[HSE06] bixbyite diindium trioxide, Si incorporated on the In sublattice adjacent to Mo incorporated on the In sublattice (Si(In)–Mo(In)), charge +2, spin 1, on the In site with 6 O at a mean 2.19 Å and the In site with 6 O at a mean 2.19 Å, about C1 symmetry, nucleus: In with 6 O at 2.13 to 2.29 Å, 3.34 Å from the atom with the most spin: quadrupole coupling eQVzz/h of ¹¹⁵In = 115 MHz, field-gradient asymmetry η = 0.87, net spin on the atom (in its Voronoi cell) = 0.010 electrons, net s spin on the atom (in its PAW sphere) = 0.008 electrons, net p spin on the atom (in its PAW sphere) = 0.004 electrons
[HSE06] indium gallium zinc oxide (InGaZnO4) (P2/m, monoclinic), W incorporated on the In sublattice adjacent to Li incorporated on the Zn sublattice (W(In)–Li(Zn)), Ga and Zn ordered in rows, charge +1, spin 1/2, on the In site with 6 O at a mean 2.19 Å, about C1 symmetry, nucleus: In with 6 O at 2.14 to 2.26 Å, 3.34 Å from the atom with the most spin (remark: sensitive to the k-mesh): quadrupole coupling eQVzz/h of ¹¹⁵In = 158 MHz, field-gradient asymmetry η = 0.39, net spin on the atom (in its Voronoi cell) = 0.016 electrons, net s spin on the atom (in its PAW sphere) = 0.014 electrons, net p spin on the atom (in its PAW sphere) = 0.005 electrons, net d spin on the atom (in its PAW sphere) = 0.001 electrons